MoGeSi (space group P2₁/m) (under uniaxial strain of +2% in the [100] direction) was studied in PBEsol, where its density of states within about 0.4 eV of the Fermi level equals 0.147 states/eV per atom.
Within LDA, Zr2S3Te (space group P3m1) (remark: doubtful: it includes the strain energy of another functional's geometry) is found to have an energy of formation of -1.34 eV/atom.
K₂BiSbS₄ (space group C2/m) was studied in PBEsol, where its volume equals 26.0 Å³/atom.
Within rev-vdW-DF2, Cd4AsPCl2 (space group P1) is found to have a volume of 29.0 Å³/atom.
Within TPSS, yttrium monoaluminate (space group R3̄c) is found to have an energy of formation of -3.44 eV/atom. Experiment gives YAlO3 (perovskite, Pnma) a formation enthalpy of -1813.4 kJ/mol (298 K).
Within r²SCAN, TaNbN2 (space group Pmma) (-1% uniaxial strain along [010]) is found to have a longest distance from Ta to its first shell of neighbours of 2.209 Å and a mean transverse strain of 0.257 %.
CdAl₄O₇ (space group C2/c) (under uniaxial strain of +1.2% in the [100] direction) was studied in r²SCAN, where its longest distance from Al to its first shell of neighbours equals 1.804 Å and its mean transverse strain equals -0.374 %.
Within PBEsol, bcc Fe (space group Im-3m) is found to have an elastic Debye temperature of 514.1 K. Experiment gives it a Debye temperature of 467 K (bulk Fe, approximate value).